Simulation summary

fluorinated bixbyite In2O3(111), with 3.4 F per nm², ligand transfer F* + TiCl4 → Cl* + TiFCl3, which hands Cl to a top In atom (originally bonded to 3 O and 3 F), 1.78 nm² cell by r²SCAN+rVV10 (remark: the saddle may be that of another motion) → interatomic Cl-In distance in the activated complex (bond made by the reaction) 3.80 Å, interatomic Ti-F distance in the activated complex (bond made by the reaction) 1.97 Å, r(Ti-Cl) at the TS, bond broken 2.36 Å, r(F-In) at the TS, bond broken 3.31 Å, lower bound on the imaginary frequency of the first-order saddle point 24 cm^-1